compound	space group	case	functional	remark	result
Ga$_2$AsBi	I$\bar{4}$2d, No. 122	P = 3 GPa	HSE06 hybrid DFT	doubtful: the k-mesh, or the interpolation on it, may be too coarse	volume 26 Å³ per atom
ordered Hf$_{0.5}$Ti$_{1.5}$Ge	P$\bar{3}$m1, No. 164	-	rev-vdW-DF2	doubtful: it includes the strain energy of another functional's geometry	formation energy -0.5 eV per atom
Bi$_4$Sc$_5$Te	I4/mmm, No. 139	-	SevenNet-0 (machine-learned potential)	-	lowest optical phonon at the zone centre (negative if imaginary) 20.35 cm⁻¹
TiPd2	I4/mmm	at 15 GPa	DFT-LDA	-	density of states within about 0.2 eV of the Fermi level 0.659 states/eV per atom; mean Fermi velocity 3.431 10⁵ m/s
Al$_4$Ir$_2$Fe	I4/mmm, No. 139	-	SCAN	-	density of states within about 0.4 eV of the Fermi level 0.273 states/eV per atom
cubic indium oxide	-	+1.5% (111) biaxial strain	DFT (PBEsol)	-	energy relative to the unstrained cell 4.143 meV/atom; mean in-plane stress, positive in tension 3.477 GPa
Pt$_3$Co	I4/mmm, No. 139	-	DFT (PBEsol)	-	formation energy 0.0 eV per atom
LiNCO	R3m	-	evGW@r²SCAN	-	calculated smallest direct gap 9.083 eV